First-principles data

Al₅Pd₆ (space group Immm, orthorhombic); GGA-PBEsol (remark: without LO-TO splitting); highest phonon wavenumber at q = 0 (without LO–TO splitting) 345 cm-1